Simulation summary

Within DFT-LDA, Na$_{2}$HI (P4/mmm) (remark: doubtful: the cell and its end members may not have kept one structure) is found to have an energy of mixing from NaI and NaH in the Fm-3m structure of 213.6 meV/atom.